Computed values

* hexagonal boron nitride: GFN1-xTB (tight binding) bulk modulus 127 GPa; vs observed: bulk modulus = 36 GPa (h-BN)
* Mg2Cd2HgSe5 [No. 156]: r2SCAN+D3(BJ) (remark: doubtful: it includes the strain energy of another functional's geometry) energy of formation -0.90 eV/atom
* NbSiC2 [No. 186]: PET-OMat-S (machine-learned potential) bulk modulus 184 GPa
* CdZnS2 [No. 160]: PBEsol lowest optical phonon at the zone centre (negative if imaginary) 52.78 cm⁻¹
* Cd3Zn2Se5 [No. 160]: SevenNet-0 (machine-learned potential) volume 27.4 Å³/atom
* löllingite-type ruthenium diarsenide: PBEsol mean electron mass 0.72 m_e
* MoSnSe4 [No. 74]: PBEsol volume 25.7 Å³/atom
* LiCo2O4 [P2/m], +1.5% uniaxial strain along [010]: PBE longest distance from O to its first shell of neighbours 2.164 Å, mean transverse strain -0.412 %